| Compound | Space group | Case | Theory | Lowest optical-branch frequency at the BZ center (negative for an imaginary mode) [cm-1] | Mean high-frequency relative permittivity | Zero-frequency electronic refractive index (directional average) |
|---|---|---|---|---|---|---|
| rubidium lithium thorium oxide Rb2Li2ThO4 | #12 | under biaxial strain of +1.5% in the (010) plane | DFT-r2SCAN | 40.46 | 3.183 | 1.784 |